Computed values

Formula, Case, Functional, Remark, Separation between the Si under attack and the incoming molecule's Cl [Å]
"hydrogenated amorphous silicon, with 10% H (modelled as H12Si108)", "reaction Si-H + HCl → Si-Cl + H2 of one molecule with one Si-H bond, at one 1.5 Å bond picked as typical, with the attacked Si bonded to H at 1.50, Si at 2.33, Si at 2.35 and Si at 2.48 Å, and the leaving H to 1 Si, in the product", r2SCAN+rVV10, a learned potential made the glass, 2.10